Cu6TiNbS8 [P-4m2]
functional: DFT-r2SCAN
energy of formation: -0.73 eV/atom